Simulation summary

Q: What does hybrid DFT (HSE06) give for a Ce dopant on a Ge site in α-quartz GeO2 (P3_121) (remark: a charge may not be stable; not checked against measurements)?
A: The ZPL energy for electron capture by the +1 charge state is 4.59 eV, the lattice reorganization energy λ (e⁻ capture, initial q = +1) is 2.12 eV, the average phonon energy for electron capture in charge state +1 is 44 meV, the classical energy barrier to non-radiative electron capture by the defect in charge state +1 is 0.72 eV, the emission peak energy for radiative electron capture in charge state +1 is 2.47 eV and the photoluminescence linewidth at room temperature for recombination of a conduction-band electron with the defect in charge state +1 is 0.87 eV.

Q: What does r2SCAN with HSE06 band edges + a polaron self-interaction correction give for a La dopant on a Sn site in inverse spinel SnZn2O4 (P4_122) (remark: this method missed its lab check on levels)?
A: The ZPL energy for electron capture by the 0 charge state is 2.29 eV, the lattice reorganization energy λ (e⁻ capture, initial q = 0) is 0.76 eV, the average phonon energy for electron capture in charge state 0 is 56 meV, the lower bound to the Huang-Rhys S factor for electron capture at a centre in charge state 0 is 13.4, the classical energy barrier to non-radiative electron capture by the defect in charge state 0 is 0.77 eV and the photoluminescence linewidth at room temperature for recombination of a conduction-band electron with the defect in charge state 0 is 0.55 eV.